First-principles data

1. BaNb7O9(001) on top of SrO(100): r2SCAN+rVV10 with HSE06 band edges (remark: this method failed a lab check: a barrier's change between two metals on one substrate) n-type Schottky barrier height 1.35 eV, p-type Schottky barrier height 3.43 eV
2. Cu3Au(100) on top of cubic ZnS(100), lattice match 2: r2SCAN+rVV10 with HSE06 band edges (remark: this method failed a lab check: a barrier's change between two metals on one substrate) n-type Schottky barrier height 1.70 eV, p-type Schottky barrier height 1.70 eV